Computed values

Crystal & Symmetry & Case & Method & N(E) within ~0.2 eV of E$_{F}$ [states/eV per atom] \\
\hline
MoP & P$\bar{6}$m2 & (11$\bar{2}$0) facet, film thickness 6.4 Å & DFT-PBE & 0.753 \\